## SrIrGe3 (Fmm2)
PBEsol results
volume: 19.9 Å³ per atom

## cubic Al3InSe4 (No. 221)
r2SCAN results
volume: 21.6 Å³ per atom

## cubic NbNi2 (No. 227)
LDA results
E_f: -0.21 eV/atom

## tetragonal MoPt8 (No. 139)
GFN1-xTB (tight binding) results
lowest optical phonon frequency at Γ (imaginary shown as negative): -56.15 cm-1

## cubic Co2FeAl (No. 225), biaxially strained by -3% in the (001) plane, cell otherwise fixed
SevenNet-0 (machine-learned potential) results
strain energy: 26.14 meV atom⁻¹
avg. in-plane stress (+ = tension): -12.68 GPa

## tetragonal Ti2Nb4Ni5Ru (No. 107)
BEEF-vdW results
E_f: -0.24 eV/atom

## Sn3As2SeS5 (P1)
PBEsol results
volume: 25.0 Å³ per atom

## rock-salt cadmium sulfide, +4.5% uniaxial deformation along [001]
PET-OMAD-S (machine-learned potential) results
strain energy: 11.26 meV atom⁻¹
uniaxial stress σ (positive in tension): 3.796 GPa